Calculated properties

[r²SCAN+rVV10] Rb2Cu2PuSe4 (C2/m): electron DOS effective mass = 8.4 m0, Nc at 300 K = 6.1e+20 cm^-3, separation between the lowest conduction band and the next one of the same spin = 0.04 eV, effective mass of holes = 1.5 m0, valence band DOS mass = 3.8 m0, Nv at 300 K = 1.9e+20 cm^-3